Calculations on γ-SeO2 (under +3.6% shear between [001] and [100]) with rev-vdW-DF2 yield a hole effective mass mh* harmonically averaged over directions of 2.745 m₀, an E(ε) − E(0) of 0.437 meV/atom and a shear component of the stress tensor of 0.276 GPa.

With mBEEF, we obtain for tetragonal ordered Al2Sn0.5Si0.5S in I-4 a hole effective mass mh* harmonically averaged over directions of 0.452 m₀.

With GGA-PBEsol, we obtain for monoclinic BaSiS3 in C2/m (using the BaSiSe3 cell parameters) (remark: doubtful) a hole effective mass mh* harmonically averaged over directions of 1.861 m₀.

Calculations on monoclinic Ca3MgO12 in C2 with vdW-DF3-opt2 yield a hole effective mass mh* harmonically averaged over directions of 2.303 m₀.

With r²SCAN, we obtain for triclinic Na4AuI2Cl in P-1 a hole effective mass mh* harmonically averaged over directions of 1.046 m₀.

Calculations on C22H18B2 in P21/c (at 4 GPa) with r²SCAN+D3(BJ) yield a hole effective mass mh* harmonically averaged over directions of 2.242 m₀.

Calculations on tetragonal SrMoO4 (at p = 4 GPa) with vdW-DF2 yield a hole effective mass mh* harmonically averaged over directions of 2.577 m₀.

Calculations on Ag3HfF7 in Cm (-2.4% uniaxial strain along [100]) with r²SCAN (remark: doubtful) yield a hole effective mass mh* harmonically averaged over directions of 7.827 m₀.